Calculated properties

According to r2SCAN, IrGa (P21/c) has a mean Ga-site bond distance (CN = 8) of 2.636 Å.